alpha-WB, (110) facet by DFT-PBEsol => E_vac − E_F 4.83 eV
Co2GeAs (space group No. 14), (010) facet, spin-unpolarized by DFT-PBEsol => E_vac − E_F 4.71 eV
Bi2InSe4 (space group R-3m), (0001) surface by r2SCAN+rVV10 => E_vac − E_F 4.91 eV
rhombohedral AgSbTe2, (10-14) facet by DFT-r2SCAN => E_vac − E_F 4.35 eV
ZrTi2C (space group No. 65), (010) facet by DFT-r2SCAN => E_vac − E_F 3.28 eV
SrCoGa4 (space group No. 51), (102) facet, spin-unpolarized by DFT-PBEsol => E_vac − E_F 3.63 eV
Hf3TaRu4 (space group P4/mmm), (118) surface by DFT-r2SCAN => E_vac − E_F 3.67 eV
La3Te2S (space group No. 164), (10-12) facet by r2SCAN+rVV10 => E_vac − E_F 2.69 eV
Gd2Ni2In (space group No. 65), (010) facet by DFT-r2SCAN => E_vac − E_F 3.74 eV
FeCo4Ga (space group No. 12), (001) facet by DFT-r2SCAN => E_vac − E_F 4.42 eV
PdCd6 (space group Cmcm), (100) surface by DFT-r2SCAN => E_vac − E_F 3.98 eV
Zr2MoSi2 (space group No. 127), (310) facet by DFT-r2SCAN => E_vac − E_F 4.21 eV
Ba3Ag3Zn (space group No. 12), (100) facet by DFT-r2SCAN => E_vac − E_F 2.38 eV
HfMo2 (space group Fd-3m), (211) surface by DFT-r2SCAN => E_vac − E_F 3.89 eV
Zr2TcCo (space group Fm-3m), (331) surface by DFT-r2SCAN => E_vac − E_F 3.94 eV
VPd6Al (space group No. 123), (111) facet by DFT-PBEsol => E_vac − E_F 4.77 eV
Fe2Ni5Ga (space group No. 69), (001) facet by DFT-r2SCAN => E_vac − E_F 4.65 eV
LaAg2Sb2 (space group No. 129), (110) facet by r2SCAN+rVV10 => E_vac − E_F 3.80 eV
Hf3TaN2 (space group No. 63), (101) facet by DFT-r2SCAN => E_vac − E_F 4.04 eV
Sr2SnBi2 (space group No. 71), (121) facet by r2SCAN+rVV10 => E_vac − E_F 3.49 eV
Ba3CaGa3 (space group No. 194), (10-10) facet by DFT-r2SCAN => E_vac − E_F 2.08 eV
Ho2Ir2Si (space group No. 15), (111) facet by DFT-r2SCAN => E_vac − E_F 3.05 eV
Sc2NiIn8 (space group No. 123), (113) facet, spin-unpolarized by DFT-r2SCAN => E_vac − E_F 4.17 eV
TiMnAs2 (space group No. 164), (01-11) facet by DFT-r2SCAN => E_vac − E_F 4.15 eV
Ho2RuZn3 (space group No. 166), (11-23) facet by DFT-r2SCAN => E_vac − E_F 3.49 eV
NdCd6 (space group P4/mmm), (112) surface by DFT-r2SCAN => E_vac − E_F 3.62 eV
Sc3CuO (space group No. 63), (130) facet by DFT-r2SCAN => E_vac − E_F 3.29 eV
LaInO (space group No. 129), (201) facet by DFT-r2SCAN => E_vac − E_F 2.63 eV
Sc3TaRu4 (space group I4/mmm), (001) surface by DFT-r2SCAN => E_vac − E_F 2.76 eV
Sc2MnH6 (space group No. 225), (110) facet by DFT-r2SCAN => E_vac − E_F 3.28 eV
CaHf4Se8 (space group No. 166), (0001) facet by DFT-r2SCAN => E_vac − E_F 2.68 eV
W2AlB2 (space group No. 65), (111) facet by DFT-r2SCAN => E_vac − E_F 4.65 eV